Simulation summary

We ran ωB97X-D3(BJ) on gaseous InCl2(OH)⁻ (doublet, anion of: dichloro(hydroxo)indium) and found that its zero-point energy is 0.389 eV, its lowest harmonic frequency is 78 cm⁻¹ and its highest harmonic vibrational frequency is 3869 cm⁻¹. We ran ωB97X-D3(BJ) on gaseous TaCl(OMe) (name: chloro(methoxo)tantalum) (remark: a ground state's spin is unsure) and found that its zero-point energy is 1.171 eV, its lowest harmonic frequency is 30 cm⁻¹ and its highest harmonic vibrational frequency is 3142 cm⁻¹. We ran ωB97X-D3(BJ) on gaseous B(CH2SiMe3)Cl2⁻ (doublet, anion of: dichloro(trimethylsilylmethyl)borane) (remark: the ion is at best metastable) and found that its zero-point energy is 3.919 eV. When gaseous Si(allyl)F3 (name: (allyl)trifluorosilane) is calculated with ωB97X-D3(BJ), the zero-point energy is 2.197 eV. We ran ωB97X-D3(BJ) on gaseous PH2 (name: phosphorus dihydride) and found that its zero-point energy is 0.373 eV. We ran ωB97X-D3(BJ) on gaseous BFBr (name: bromofluoroboron) and found that its zero-point energy is 0.145 eV. When gaseous Si(NMe2)(OMe)2⁻ (singlet, anion of: (dimethylamido)dimethoxosilicon) is calculated with ωB97X-D3(BJ), the zero-point energy is 4.511 eV. We ran ωB97X-D3(BJ) on gaseous Ni(C2H4)(CO) (name: carbonyl(ethylene)nickel) and found that its zero-point energy is 1.671 eV.